DFT results

Within MS-B86bl, tetragonal Ag1 Al1 Pd2 (space group P4/mmm) is found to have a ΔHf of -0.6 eV per atom. tetragonal Li1 O2 Sr1 (space group P4/mmm) was studied in PBEsol+D3(BJ), where its ΔHf equals -2.0 eV per atom. Within BEEF-vdW, VFe3O6 (space group R3) (remark: not the ground state) is found to have a ΔHf of -1.5 eV per atom. hexagonal K1 Nb1 S2 (space group P-6m2) was studied in PET-MAD-S 1.6 (machine-learned potential), where its ΔHf equals -1.4 eV per atom. monoclinic Ba1 Nb1 O6 Sc1 Sr1 (space group Cm) was studied in MACE-MPA-0+D3(BJ) (machine-learned potential), where its ΔHf equals -3.3 eV per atom. SrAg2Al3 (space group P6/mmm) was studied in r²SCAN, where its ΔHf equals -0.3 eV per atom. monoclinic Ba1 Se3 Si1 (space group C2/m) was studied in HSE06, where its ΔHf equals -1.3 eV per atom. LaPdGeC (space group P4/nmm) was studied in r²SCAN, where its ΔHf equals -0.5 eV per atom. RbAgTe (space group P4/nmm) was studied in PET-OMAD-S (machine-learned potential), where its ΔHf equals -0.6 eV per atom. monoclinic Ca2 S2 Se1 Sn1 (space group C2) was studied in r²SCAN, where its ΔHf equals -1.7 eV per atom. tetragonal Lu1 Sc1 Si1 (space group I4/mmm) was studied in PBEsol, where its ΔHf equals -0.7 eV per atom. Within r²SCAN, rhombohedral Cl6 In2 La1 Na1 (space group R3) is found to have a ΔHf of -1.9 eV per atom.